First-principles data

[r2SCAN with semicore states] am-InGaZnO₄, In atom (bonded to 5 O at 2.03 to 2.22 Å), defect-free, quenched sample 1 (remark: such values missed their lab check, which had only other elements; a learned potential made the glass): C_Q(¹¹⁵In) = 204 MHz